Computed values

Calculations on CaMg3Au4 (P4/mmm) with DFT (r2SCAN) yield a reflectance at a wavelength of 450 nm of 85 %, a reflectance at a wavelength of 550 nm of 85 %, a reflectance at a wavelength of 633 nm of 82 % and a reflectance at a wavelength of 650 nm of 81 %.

Calculations on Y3Co2Ga4 (C2/m) with DFT (r2SCAN) yield an ω_p of 1.87 eV, a Fermi velocity v_F (rms) of 2.21 ×10⁵ m/s, a ρ_0 × λ of 34.0 ×10⁻¹⁶ Ω m², a lowest plasma frequency ω_p of 1.50 eV, an ω_p,max of 2.07 eV and a ρ_0λ along the best axis of 29.1 ×10⁻¹⁶ Ω m².